{"formula": "CrPO5", "sg": "Cc", "case": "neutral O vacancy defect (site 1 of 5), 28-atom supercell, referenced to the pure elements", "xc": "r²SCAN+rVV10", "remark": "doubtful: it includes the strain energy of another functional's geometry", "defect formation energy [eV]": 3.11}
{"formula": "Ta4WRu3", "sg": "I4/mmm", "case": "neutral Ru vacancy defect (14-fold site), 32-atom supercell, referenced to the pure elements", "xc": "r²SCAN+D3(BJ)+SOC", "remark": "doubtful: it includes the strain energy of another functional's geometry", "defect formation energy [eV]": 2.25}
{"formula": "Nb5Au", "sg": "Cmmm", "case": "(100)-oriented surface, 9.2 Å thick layer", "xc": "DFT-r2SCAN", "γ_surf [J m⁻²]": 2.21}
{"formula": "HfCu4Zn4", "sg": "I4/mmm", "xc": "DFT-PBEsol", "remark": "without LO-TO splitting", "highest phonon wavenumber at q = 0 (without LO–TO splitting) [1/cm]": 201}